First-principles data

Calculations on PdSnTeSe3 in No. 4 with PBEsol yield a volume of 24.9 Å³/atom.